First-principles data

Q: What does PBEsol+DMFT give for Co3Ni4Pt in P2/m?
A: The largest long-lived d-shell local moment in the paramagnetic state is 1.118 μB, the max. instantaneous d moment is 1.713 μB and the quasiparticle mass enhancement is 2.526.

Task: estimate the PBEsol+DMFT result for Ti2VMoS8 in Pmm2.
Answer: largest long-lived d-shell local moment in the paramagnetic state 0.263 μB, max. instantaneous d moment 1.799 μB and quasiparticle mass enhancement 1.242

Q: What does PBEsol+DMFT give for titanium chromium aluminum carbide (TiCr2AlC2) in P63/mmc?
A: The largest long-lived d-shell local moment in the paramagnetic state is 0.563 μB, the max. instantaneous d moment is 1.983 μB and the quasiparticle mass enhancement is 1.533.

Q: What does PBEsol+DMFT give for Cr3FeCo4 in I4/mmm (+3% biaxial strain in the (001) plane)?
A: The largest long-lived d-shell local moment in the paramagnetic state is 1.228 μB, the max. instantaneous d moment is 2.125 μB and the quasiparticle mass enhancement is 1.924.

Q: What does PBEsol+DMFT give for MnIr2Al3 intermetallic in P4/mmm (-2.4% equibiaxial strain in (110))?
A: The largest long-lived d-shell local moment in the paramagnetic state is 1.489 μB, the max. instantaneous d moment is 2.281 μB and the quasiparticle mass enhancement is 2.755.

Task: estimate the PBEsol+DMFT result for MnAu3 intermetallic in I4/mmm (remark: not the ground state).
Answer: largest long-lived d-shell local moment in the paramagnetic state 3.917 μB and max. instantaneous d moment 3.993 μB

Q: What does PBEsol+DMFT give for NiCd6 intermetallic in R-3m?
A: The largest long-lived d-shell local moment in the paramagnetic state is 0.051 μB, the max. instantaneous d moment is 0.875 μB and the quasiparticle mass enhancement is 1.146.

Task: estimate the PBEsol+DMFT result for Os4FeGa5 intermetallic in P4/mmm ((110) in-plane biaxial strain of +1.6%, no out-of-plane cell relaxation).
Answer: largest long-lived d-shell local moment in the paramagnetic state 1.136 μB, max. instantaneous d moment 2.018 μB and quasiparticle mass enhancement 1.541

Task: estimate the PBEsol+DMFT result for TiNb7 intermetallic in P4/mmm.
Answer: largest long-lived d-shell local moment in the paramagnetic state 0.306 μB, max. instantaneous d moment 1.756 μB and quasiparticle mass enhancement 1.149

Q: What does PBEsol+DMFT give for calcium cobalt silver silicide (CaCoAgSi2) in I-4m2?
A: The largest long-lived d-shell local moment in the paramagnetic state is 0.601 μB, the max. instantaneous d moment is 1.485 μB and the quasiparticle mass enhancement is 1.724.

Task: estimate the PBEsol+DMFT result for palladium silicide (Pd5Si) in P-62m.
Answer: largest long-lived d-shell local moment in the paramagnetic state 0.027 μB, max. instantaneous d moment 0.702 μB and quasiparticle mass enhancement 1.061

Q: What does PBEsol+DMFT give for GaCr4Te4Se4 in F-43m?
A: The largest long-lived d-shell local moment in the paramagnetic state is 0.617 μB, the max. instantaneous d moment is 2.069 μB and the quasiparticle mass enhancement is 1.612.

Task: estimate the PBEsol+DMFT result for VLi3S3Te in R3m.
Answer: largest long-lived d-shell local moment in the paramagnetic state 0.050 μB and max. instantaneous d moment 1.713 μB

Q: What does PBEsol+DMFT give for NiPbH6 in R-3m?
A: The largest long-lived d-shell local moment in the paramagnetic state is 0.003 μB and the max. instantaneous d moment is 0.926 μB.

Task: estimate the PBEsol+DMFT result for Pt2CoAl4 intermetallic in P4/mmm.
Answer: largest long-lived d-shell local moment in the paramagnetic state 0.698 μB, max. instantaneous d moment 1.444 μB and quasiparticle mass enhancement 1.936

Task: estimate the PBEsol+DMFT result for Fe5B2Si in I4/mcm (pressurized to 9 GPa).
Answer: largest long-lived d-shell local moment in the paramagnetic state 0.774 μB, max. instantaneous d moment 1.865 μB and quasiparticle mass enhancement 2.031